Calculated properties

| compound | case | theory | remark | energy of the transition state less that on the clean surface, both relative to the gas [eV] |
|---|---|---|---|---|
| reaction Ru(C2H5)Cp(CO)2* + O* → Ru(cyclo[CCHCHCHCH])(C2H5)(CO)2* + OH* on Ru(0001) precovered with 7.5 O per nm² | slab area 1.59 × 10⁻¹⁴ cm² per cell | optB88-vdW//rev-vdW-DF2 | the same calculation in rev-vdW-DF2 missed its lab check on clean surfaces' barriers; the clean surface's cell may differ in width | 1.02 |
| dissociation of adsorbed HBr into Br* and H* on Mo(110) at a Br precoverage of 3.6 nm⁻² | slab area 1.12 × 10⁻¹⁴ cm² per cell | optB88-vdW//rev-vdW-DF2 | the same calculation in rev-vdW-DF2 missed its lab check on clean surfaces' barriers; the saddle is mainly another motion than the bond's breaking; the clean surface's value is doubtful | -0.06 |